First-principles data

harmonic transition-state theory on optB88-vdW//rev-vdW-DF2 predicts that the reaction Ru(PhEt)(chd)* → Ru(chd)* + PhEt* on Ru(0001) (PhEt: ethylbenzene, chd: 1,3-cyclohexadiene) (remark: the same calculation in rev-vdW-DF2 missed its lab check on barriers; the path may rise further; only an estimate, as no saddle converged) has a log₁₀ of the forward rate constant kf (s⁻¹) at 200 °C of 0.6, a log₁₀ of the forward rate constant kf (s⁻¹) at 300 °C of 2.9, a log₁₀ of the forward rate constant kf (s⁻¹) at 400 °C of 4.6, a base-10 logarithm of the per-site reverse rate constant in s⁻¹ at 300 °C and unit coverages of -19.2 and a log10 of the reactive uptake coefficient per gas-surface collision at T = 300 °C of 0.0.